Calculated properties

- orthorhombic IrSi2 (Cmce, orthorhombic): r2SCAN second-order elastic constant C11 343 GPa, second-order elastic constant C12 153 GPa, second-order elastic constant C13 154 GPa, second-order elastic constant C22 333 GPa, second-order elastic constant C23 154 GPa, second-order elastic constant C33 332 GPa